{"compound": "FeCo2In4", "space_group": "#139", "method": "PBEsol", "remark": "doubtful", "density of states within about 0.2 eV of the Fermi energy [states/eV per atom]": 0.505, "electron spin polarization in an energy window around EF [%]": -46.09, "GH [GPa]": 61.61, "aggregate Young's modulus Y (VRH) [GPa]": 156.1, "elastic stiffness constant C11 [GPa]": 171.9, "elastic stiffness constant C12 [GPa]": 77.90}
{"compound": "AuGeBi", "space_group": "#156", "method": "PBEsol", "formation energy from the elements [eV per atom]": 0.0}